Simulation summary

Task: estimate the LDA result for PtCl3I in C2/m (remark: doubtful: it includes the strain energy of another functional's geometry).
Answer: enthalpy of formation -0.6 eV/atom

Q: What does HSE06 give for ordered GaP0.6Sb0.4 in R3m (remark: doubtful: it includes the strain energy of another functional's geometry)?
A: The enthalpy of formation is -0.3 eV/atom.